Calculated properties

DFT-r2SCAN run on amorphous InGaZnO4 with a low mass density of 5.53 g cm⁻³, O atom (bonded to 2 In, 1 Ga and 1 Zn; 3.45 Å from the defect) at an O vacancy (charge +2; the missing O was bonded to 1 In, 2 Ga and 1 Zn; nearest metals Ga at 2.1 Å, Ga at 2.2 Å, In at 2.5 Å, Zn at 2.8 Å and Ga at 3.7 Å) (remark: not checked against measurements; a learned potential made the glass; without the cell's charged background, about 0.2 eV higher per unit of positive charge; with the core hole its sign may differ) finished: initial-state chemical shift of the O 1s binding energy from its mean in the defect-free film = 0.57 eV, ΔEB(O 1s, initial state) with respect to the same site in the defect-free cell = 0.10 eV